Calculated properties

gold contact on GaAs, Au(001)/GaAs(001), with sulfur on the arsenic site at the interface, 1.56×10¹⁴ per cm² / DFT-r2SCAN (remark: a lone dopant may differ; an idealized interface; this method failed its lab check on Si and Ge) / electron barrier 0.29 eV / hole barrier 0.67 eV
GaN with an a-Si0.8Ti0.2O2 overlayer / r²SCAN with hybrid band edges (remark: a learned potential made the glass; this method failed a lab check: barrier for electrons) / electron barrier 2.216 eV